Calculated properties

compound  case  theory  remark  result
aqueous cleavage of the Ge-H bond of Ge(GeH3)3-H (a cluster model of germanium) by F⁻ with NH4⁺  3 further explicit waters, etchant at 1 mol/L, its parts already together, direct path with no adduct  ωB97M-V/SMD//B3LYP-D4  this method missed its lab check  Gibbs energy change ΔG for forming the prereaction complex from the separated reactants at 25 °C 24.7 kJ/mol; ΔG_TS relative to the free reactants at 25 °C (Ge–F formed, Ge–H broken, H transferred) 150.1 kJ/mol; ΔG_PC relative to isolated reactants (T = 25 °C) 50.3 kJ/mol
the aqueous cleavage of the Si-O bond of Si(OH)F2-OSiH3 (a cluster model of SiO2) by HF  1 further explicit water, etchant at 1 mol/L, associative path  ωB97M-V/C-PCM//B3LYP-D4  this method missed its lab check  Gibbs energy change ΔG for forming the prereaction complex from the separated reactants at 25 °C 23.4 kJ/mol; Gibbs free energy of the first transition state (Si-F bond formation and H transfer) relative to the separated reactants at 25 °C 55.0 kJ/mol; Gibbs energy change from the separated reactants to the first intermediate (adduct) at 25 °C 55.3 kJ/mol; G(TS2) − G(separated reactants) for H transfer at 25 °C 60.1 kJ/mol; Gibbs energy ΔG of the 2nd intermediate (addition complex) relative to the infinitely separated reactants at 25 °C 16.1 kJ/mol; TS3 Gibbs energy vs. free reactants (2 H transfers, 25 °C) 61.3 kJ/mol
H3PO4-mediated Ge–O cleavage of Ge(OH)3-OSiH3 in water (cluster model for the oxide of SiGe)  6 further explicit waters, etchant at 1 mol/L, associative path  PBE0-D3(BJ)/SMD//B3LYP-D4  this method missed its lab check  Gibbs energy change ΔG for forming the prereaction complex from the separated reactants at 25 °C 17.1 kJ/mol; ΔG_TS1 relative to the sum of the isolated reactants (Ge–O bond making, T = 25 °C) 45.7 kJ/mol; Gibbs energy change from the separated reactants to the first intermediate (adduct) at 25 °C 28.0 kJ/mol; G(TS2) − G(separated reactants) for H transfer at 25 °C 40.6 kJ/mol; Gibbs energy ΔG of the 2nd intermediate (addition complex) relative to the infinitely separated reactants at 25 °C 39.9 kJ/mol; Gibbs free energy of TS3 (Ge-O bond cleavage) relative to the separated reactants at 25 °C 50.1 kJ/mol
wet-chemical oxidation of the Ge-Si bond in SiGe (Ge(OH)3-SiH3 cluster) by F⁻-containing aqueous H2O2  3 further explicit waters, etchant at 1 mol/L, its parts already together, multistep oxidation  ωB97M-V/SMD//B3LYP-D4  this method missed its lab check  Gibbs energy change ΔG for forming the prereaction complex from the separated reactants at 25 °C 10.5 kJ/mol; ΔG_TS1 relative to the sum of the isolated reactants (Si–F bond making, T = 25 °C) 35.9 kJ/mol; relative Gibbs free energy of Int1 (bond unbroken, 25 °C, separated reactants = 0) 16.0 kJ/mol; free energy of the second transition state (Ge–Si bond breaking) relative to the isolated reactants at 25 °C 28.2 kJ/mol; Gibbs energy of the second reaction intermediate referenced to the infinitely separated reactants (after bond scission, with no group in its place, 25 °C) -26.4 kJ/mol; TS3 free energy relative to the reactants at infinite separation (Si-O bond-forming step with H transfer, T = 25 °C) -11.0 kJ/mol
the aqueous cleavage of the Si-B bond of SiF3-BH3⁻ (a cluster model of boron-doped silicon) by HF  3 further explicit waters, etchant at 1 mol/L, associative path  ωB97M-V/C-PCM//B3LYP-D4  this method missed its lab check  Gibbs energy change ΔG for forming the prereaction complex from the separated reactants at 25 °C 35.9 kJ/mol; Gibbs energy change from the separated reactants to the first intermediate (adduct) at 25 °C 90.1 kJ/mol; G(TS2) − G(separated reactants) for H transfer at 25 °C 124.9 kJ/mol; Gibbs energy ΔG of the 2nd intermediate (addition complex) relative to the infinitely separated reactants at 25 °C -5.5 kJ/mol; Gibbs free energy of TS3 (Si-B bond cleavage) relative to the separated reactants at 25 °C 21.3 kJ/mol; ΔG_PC relative to isolated reactants (T = 25 °C) -43.0 kJ/mol
HCl-mediated splitting of the Ti–O bond in the Ti(OH)3-OSi(OH)3 cluster model of titanium silicate in aqueous media  3 further explicit waters, etchant at 1 mol/L, its parts already together, a path on which the metal first binds the new group  PBE0-D3(BJ)/SMD//B3LYP-D4  this method missed its lab check; includes the metal's uptake of water; the metal may hold too few waters; forms with a further bridge, which can be much lower, were left out  Gibbs energy change ΔG for forming the prereaction complex from the separated reactants at 25 °C -23.9 kJ/mol; G(TS2) − G(separated reactants) for H transfer at 25 °C 14.1 kJ/mol; free energy of intermediate 2, with the bond unbroken and a new non-aqua ligand on the metal centre, relative to the isolated reactants at 25 °C 8.6 kJ/mol; ΔG_PC relative to isolated reactants (T = 25 °C) 3.2 kJ/mol
Si–O bond cleavage in SiF3-OSiH3 (a cluster model of SiO2) by F⁻ in aqueous solution  1 further explicit water, etchant at 1 mol/L, associative path  ωB97M-V/SMD//B3LYP-D4  this method missed its lab check; with so few waters the separated reactants lie too high, so the etchant seems too reactive  Gibbs energy change ΔG for forming the prereaction complex from the separated reactants at 25 °C 25.8 kJ/mol; Gibbs energy change from the separated reactants to the first intermediate (adduct) at 25 °C -50.4 kJ/mol; Gibbs energy change from the separated reactants to transition state 2 (formation of the Si–F bond accompanied by hydrogen transfer) at 25 °C 14.5 kJ/mol; Gibbs energy ΔG of the 2nd intermediate (addition complex) relative to the infinitely separated reactants at 25 °C -62.2 kJ/mol; G(TS3, H transfer) − G(isolated reactants) at 25 °C -0.5 kJ/mol; relative free energy ΔG of the adduct INT3 at 25 °C with the separated reactants as reference -39.6 kJ/mol